Calculated properties

Formula & Symmetry & Case & Functional & Result \\
\hline
BaSr11Fe8O24 & C2/m & (001) surface & r2SCAN & IP 3.71 eV \\
Cd7Zn2S8Cl2 & P-4m2 & - & HSE06 & calculated smallest valence-to-conduction band separation at the same k-point 2.49 eV \\
CsGe$_{8}$Nb$_{32}$Te$_{32}$ & P4/m & - & r2SCAN+rVV10 & dominant facet family's share of the equilibrium crystal shape (ECS) area 73 %; Wulff shape flatness 1; elongation ratio of the Wulff shape 8.3; formation energy of a 5 nm nanoparticle -0.539 eV atom⁻¹ \\
ordered Mg$_{0.25}$Cd$_{0.5}$Zn$_{0.25}$O & Imma & - & r2SCANh & total magnetic moment per atom 0.00 μ_B/atom \\
TiCuGe & I4/mmm & - & r2SCAN & average volume per atom 14.4 A^3/atom \\
LiCu5Nb2S8 & I-4m2 & (100) surface & r2SCAN & surface energy per unit area 0.47 J/m² \\
InW$_{2}$O$_{6}$ & Ima2 & - & r2SCAN & highest magnetic moment on any atom 0.28 μB; magnetic polarization J 0.00 T; min(E$_{non}$-FM) − E$_{FM}$ -5 meV per magnetic atom \\
AlSiC$_{2}$ & P$\bar{3}$m1 & - & r2SCAN & modulus of elasticity in shear 158 GPa; E-modulus 374 GPa \\